Calculated properties

Te2Se, neutral vacant Te site (6-fold site) in a sheet, periodic cell with 48 atoms | HSE06 (remark: doubtful: the cell may not be fully relaxed) | thickness excluding van der Waals radii 3.754 Å | average outward relaxation of the first-neighbor shell around the defect -0.394 Å | largest displacement of a host atom 2.679 Å
La3P2 [R-3m, No. 166], neutral vacant La site (3-fold site), periodic cell with 35 atoms | vdW-DF2 | average DOS within approximately ±0.4 eV of the Fermi level 0.942 states/eV per atom